La4NiSn2 in P21/m by DFT (r2SCAN) → occupation n_5s per Sn atom 1.4, occupied Sn 5s band centre relative to EF -7.12 eV, occupation n_5p per Sn atom 3.0, occupied Sn 5p band centre relative to EF -1.72 eV
Al2Sc2Y in P4/mbm, no. 127 by DFT (r2SCAN) → bulk modulus of elasticity 61.8 GPa
FeCrV2 in P4/mmm, no. 123 by DFT (r2SCAN) → magnetization M 0.15 μB per atom
Au5Rh in Amm2, no. 38 by DFT (r2SCAN) → Rh-site μ_spin magnitude (incl. SOC) 0.83 μ_B
Li3Al(BO3)2 in P-1 by DFT (r2SCAN) → stiffness coefficient c11 202 GPa, stiffness coefficient c12 52.0 GPa, stiffness coefficient c13 61.3 GPa, stiffness coefficient c22 87.3 GPa, stiffness coefficient c23 63.4 GPa, stiffness coefficient c33 153 GPa
BiPt2Er5 in I4/mcm, no. 140 by DFT (r2SCAN) → NN Er–Pt separation 2.90 Å, NN Er–Bi separation 3.30 Å
C8H16Cl2CuHg2N8 in P-1, no. 2 by r2SCAN+rVV10 → occupation n_3d per Cu atom 9.3, barycentre of the filled part of the Cu 3d band referenced to the valence band edge Ev -2.40 eV, occupation n_5d per Hg atom 9.8, barycentre of the filled part of the Hg 5d band referenced to the valence band edge Ev -7.08 eV, occupation n_2p per C atom 2.8, barycentre of the filled part of the C 2p band referenced to the valence band edge Ev -5.27 eV
ZrMoAl in Imma by DFT (r2SCAN) → imaginary part of the dielectric constant due to interband transitions at 0.5 eV 58, imaginary part of the dielectric constant due to interband transitions at 0.75 eV 45, imaginary part of the dielectric constant due to interband transitions at 1 eV 47, imaginary part of the dielectric constant due to interband transitions at 1.25 eV 42, imaginary part of the dielectric constant due to interband transitions at 1.5 eV 34, imaginary part of the dielectric constant due to interband transitions at 2 eV 23
MnF3 in P4/m, no. 83 by r2SCAN+U → convex hull distance ΔE_hull 19 meV/atom, D_calc 3.15 g cm⁻³ [measured: MnF3 (triclinic, distorted rhombohedral, P-1): density 3.66 g/cm³ (powder, X-ray diffraction)]
C8H11Br3Ti in P-1, no. 2 by r2SCAN+rVV10 shifted to the HSE06 gap → real part of the refractive index at 589 nm with the electric field 48° off the a axis 1.90, refractive index at 589 nm in a direction 6° from the b axis 1.94, principal refractive index at 589 nm (axis inclined 39° to c) 1.94
Th2TlH4 in I4/mcm by DFT (r2SCAN) → average atomic basin volume of thorium from Bader analysis 21.6 Å^3, average atomic basin volume of thallium from Bader analysis 29.3 Å^3, average atomic basin volume of hydrogen from Bader analysis 6.8 Å^3
BaCu2As2O8 in P-1, no. 2 by r2SCAN+U → magnetization M 0.00 μB per atom
Ga2CoZr6H10 in P-62c, no. 190 by DFT (r2SCAN) → V/N 10.5 A^3/atom
PdCoAs in P4/nmm, no. 129 by DFT (r2SCAN) → λ_dip (reflectance) 400 nm, minimum reflectance of the dip 43 %
Sr5Ca3Mn5Ti3O24 in P1 by r2SCAN+U → stiffness coefficient c45 -0.6 GPa, stiffness coefficient c46 -3.8 GPa, stiffness coefficient c56 -0.7 GPa
Ag5MgY6 in Immm, no. 71 by DFT (r2SCAN) → ε′(633 nm) -3.0, Im(ε) at 633 nm 9.3